half-Heusler TiNiSn (F-43m) / HSEsol / polycrystalline shear modulus G 81.8 GPa / E<sub>iso</sub> 208 GPa / effective isotropic Poisson ratio 0.271 / c<sub>11</sub> 266 GPa / c<sub>12</sub> 94.4 GPa / c<sub>13</sub> 94.4 GPa [observed: shear modulus = 67.5 GPa (half-Heusler, isotropic polycrystal, printed as c44, RUS), Young's modulus = 171.6 GPa (half-Heusler, polycrystal, RUS), Poisson's ratio = 0.271 (half-Heusler, polycrystal, RUS)]
chiolite Na<sub>5</sub>Al<sub>3</sub>F<sub>14</sub> / HSE06 / calculated bandgap energy 9.00 eV
pyrochlore Nd<sub>2</sub>Zr<sub>2</sub>O<sub>7</sub> / r2SCAN0 (remark: without LO-TO splitting) / top zone-centre optical mode 777 1/cm
CaF2 (Fm-3m) / RPBE / high-frequency relative permittivity 2.21 [observed: electronic permittivity = 2.047 (fluorite, 80 K)]